clean Cu(100), Si atom (bonded to 2 N and 2 C) of intact adsorbed SiMe2(NMe2)2, coverage = 0.99/nm2 by r²SCAN ΔSCF on r²SCAN+rVV10 geometries (remark: not checked against measurements) → initial-state part of the Si 2p3/2 shift (relative to Si bonded to 2 N and 2 C in gaseous SiMe2(NMe2)2, after adding the adsorbate-free surface's work function) 2.38 eV